First-principles data

Se2Cl2 (space group P21/c, No. 14) / r²SCAN+rVV10 / average on-site force constant of Se: 142 N/m / average on-site force constant of Cl: 65 N/m
half-Heusler TiCoSb / r2SCAN / largest longitudinal component of the piezoelectric stress tensor in any direction: 1.57 C/m2 / longitudinal d_max: 10.4 pC/N / maximum shear piezoelectric coefficient d: 18.0 pC/N / absolute hydrostatic piezoelectric constant dh: 0.0 pC/N / highest longitudinal piezoelectric coefficient g: 36.5 mV m/N / max. thickness-mode k²: 3.6 %